1. orthorhombic CoNi$_{4}$Al$_{2}$Si$_{3}$ [Amm2]: GGA-PBEsol average distance from Si to its 8 nearest neighbors 2.415 Å
2. monoclinic ordered PtSi$_{0.25}$Ge$_{0.75}$ [Pm]: GGA-PBEsol average distance from Si to its 8 nearest neighbors 2.640 Å, average distance from Ge to its 8 nearest neighbors 2.681 Å